Simulation summary

Calculations on YSe in F-43m with DFT-r2SCAN yield a formation energy of -1.61 eV/atom.